First-principles data

cesium barium strontium chloride (Cs2BaSrCl6) (space group #83) by PBEsol -> shear modulus (Hill average) 8.14 GPa, Young's modulus (Hill average) 21.53 GPa, highest zone-centre vibration of the computed cell 227.6 cm⁻¹, Poisson's ratio (Hill average) 0.323, longitudinal speed of sound in a polycrystal 3.116 km/s, transverse speed of sound in a polycrystal 1.592 km/s
Al4BP5 (space group #160) by SevenNet-0 (machine-learned potential) -> shear modulus (Hill average) 35.64 GPa, Young's modulus (Hill average) 94.27 GPa, elastic constant C11 130.4 GPa, elastic constant C12 61.97 GPa, elastic constant C13 59.56 GPa, elastic constant C33 181.3 GPa
yttrium copper selenide (YCuSe2) (space group #62) by PET-OMat-S (machine-learned potential) -> shear modulus (Hill average) 22.12 GPa, Young's modulus (Hill average) 58.52 GPa, Poisson's ratio (Hill average) 0.323, longitudinal speed of sound in a polycrystal 3.933 km/s, transverse speed of sound in a polycrystal 2.013 km/s, elastic Debye temperature 234.1 K
Y2GeO5 (space group Cmc21) by MACE-MPA-0 (machine-learned potential) -> shear modulus (Hill average) 43.17 GPa, Young's modulus (Hill average) 109.2 GPa, Poisson's ratio (Hill average) 0.264, longitudinal speed of sound in a polycrystal 5.276 km/s, transverse speed of sound in a polycrystal 2.987 km/s, elastic Debye temperature 408.6 K
monoclinic aluminum orthoniobate by PET-OMAD-S (machine-learned potential) -> shear modulus (Hill average) 76.80 GPa, Young's modulus (Hill average) 201.5 GPa, Poisson's ratio (Hill average) 0.312, longitudinal speed of sound in a polycrystal 8.064 km/s, transverse speed of sound in a polycrystal 4.215 km/s, elastic Debye temperature 617.1 K
PtTe3 (space group P4/mmm) by PET-OMAD-S (machine-learned potential) -> shear modulus (Hill average) 24.64 GPa, Young's modulus (Hill average) 67.57 GPa, elastic constant C11 117.8 GPa, elastic constant C12 104.3 GPa, elastic constant C13 36.19 GPa, elastic constant C33 200.1 GPa
Ca2PCl (space group #166) by PET-OMAD-S (machine-learned potential) -> shear modulus (Hill average) 22.65 GPa, Young's modulus (Hill average) 56.45 GPa, elastic constant C11 77.77 GPa, elastic constant C12 24.74 GPa, elastic constant C13 19.13 GPa, elastic constant C33 57.04 GPa
La-Ni-Al compound LaNiAl2 (space group #63) by PET-OMat-S (machine-learned potential) -> shear modulus (Hill average) 37.74 GPa, Young's modulus (Hill average) 97.32 GPa, Poisson's ratio (Hill average) 0.289, longitudinal speed of sound in a polycrystal 4.914 km/s, transverse speed of sound in a polycrystal 2.676 km/s, elastic Debye temperature 328.4 K